Simulation summary

crystal, space group, system, theory, remark, result, experiment
HfZr5N6, "P-62m, hexagonal", -, HISS+SOC, -, density of states within about 0.4 eV of the Fermi level 0.396 states/eV per atom, -
Y2BiC2, "I4/mmm, tetragonal", fixed Y2BiO2 cell, revTPSS, -, calculated band gap 0.00 eV, -
Hf3RuRh2, P4/mmm, -, HSE06, doubtful: it includes the strain energy of another functional's geometry, energy of formation -1.03 eV/atom, -
Nb5Se2, "I4/mmm, tetragonal", -, HSE06+D3(BJ), without LO-TO splitting, top optical phonon 265 cm-1, -
Nb3TiC2N2, "P3m1, trigonal", -, GGA-PBEsol, -, volume 10.5 Å³/atom, -
BaCa2Ga4, "Immm, orthorhombic", -, GGA-PBEsol, -, calculated band gap 0.00 eV, -
LaAlGeN2O2, "P3m1, trigonal", -, HSE06, -, calculated band gap 1.83 eV, -
V5Mn6Si, "Cmmm, orthorhombic", -, BEEF-vdW, doubtful: it includes the strain energy of another functional's geometry, energy of formation -0.26 eV/atom, -
Sc3CuSnSe7, "P63, hexagonal", -, MACE-MPA-0 (machine-learned potential), -, volume 22.8 Å³/atom, -
GeCl3F3Si, C2/m, -, HSE06+D3, -, calculated smallest direct gap 6.408 eV, -
Mg4Hf4Cu3AgIn4, "P-43m, cubic", -, PET-MAD-S 1.6 (machine-learned potential), -, lowest optical phonon at the zone centre (negative if imaginary) 45.89 cm⁻¹, -
Cu3Au-type PdCu3, -, uniaxial strain ε = -3% along [111], MS2, -, density of states within about 0.2 eV of the Fermi level 0.351 states/eV per atom; mean Fermi velocity 7.030 10⁵ m/s, -
AlSe2, "P1, triclinic", -, r²SCAN, -, shear modulus (Hill average) 16.53 GPa; Young's modulus (Hill average) 40.01 GPa; Poisson's ratio (Hill average) 0.210; longitudinal speed of sound in a polycrystal 3.365 km/s; transverse speed of sound in a polycrystal 2.038 km/s, -
Ba4RhAg3, "R-3m, rhombohedral", -, r²SCAN, -, density 6.403 g/cm³; mean distance to the nearest neighbour 3.309 Å; lattice constant a 5.678 Å; lattice constant c 27.20 Å; mean distance from the Ba site to its 14 nearest neighbours 3.687 Å, -
MgGeP2, I-42d, -, HSE06, -, lattice constant a 5.754 Å; lattice constant c 10.61 Å; density 3.005 g/cm³; mean distance to the nearest neighbour 2.380 Å; shortest distance from P to its first shell of neighbours 2.328 Å; longest distance from P to its first shell of neighbours 2.537 Å, "MgGeP2 (sphalerite, F-43m): density 2.92 g/cm³ (298 K, X-ray)"
Ti4CoSe8, "C2/m, monoclinic", -, HSE06, -, density of states within about 0.4 eV of the Fermi level 0.252 states/eV per atom; spin polarisation near the Fermi level -32.99 %; largest spin moment on one atom 2.031 μB, -